A (001)-oriented surface of CoAl in C2/m, monoclinic (t_film = 15.5 Å) was studied in r²SCAN (remark: doubtful), where its work function equals 4.5 eV. A free-standing 2D crystal of alpha-TiNI in Pmmn, orthorhombic (1-layer-thick film) was studied in PBE+D3(BJ), where its work function equals 5.3 eV. Within WC, a (101)-oriented surface of CoNiSi4 in P4/mmm, tetragonal (t_film = 12.3 Å) is found to have a work function of 4.9 eV. Within GGA-PBEsol, a neutral vacant Te site (Vac_Te) in a sheet of HfTe2 (cell size N_atoms = 36) is found to have a work function of 4.7 eV.